r²SCAN gives decohesion at a (001) layer of tin atoms substituting for silicon in MoSi₂ (space group I4/mmm, No. 139) (C11b structure, 2.44 Sn per nm² or 1 per 4 primitive cells of the plane, neutral cell, cut between atomic planes 1.33 Å apart, with Si outermost on both sides) an energy per unit area to pull the two half-crystals rigidly apart by 2.2 Å of 4.091 J/m^2 and an unrelaxed W_sep at large separation of 4.429 J/m^2.
r²SCAN predicts that decohesion at a (100) layer of aluminum atoms substituting for copper in Cu (space group Fm3̄m, No. 225) (3.92 Al per nm² or 1 per 4 primitive cells of the plane, neutral cell, cut between atomic planes 1.79 Å apart) has an energy per unit area to pull the two half-crystals rigidly apart by 2.2 Å of 3.133 J/m^2 and an unrelaxed W_sep at large separation of 3.467 J/m^2.